Computed values

## monoclinic Ga₂Bi₅O₁₂ (C2/m, no. 12)
r2SCAN, from the optical spectrum results
plasma energy of the free electrons: 0.93 eV

## trigonal Zr₅MgN₆ (P-3m1, no. 164)
r2SCAN+rVV10, from the optical spectrum results
plasma energy of the free electrons: 5.39 eV

## trigonal Cu₂NaTe₂ (P-3m1, no. 164)
r2SCAN, from the optical spectrum results
plasma energy of the free electrons: 3.04 eV

## tetragonal Fe₃Tc₂Si (I4₁/amd, no. 141)
r2SCAN, from the optical spectrum results
plasma energy of the free electrons: 2.19 eV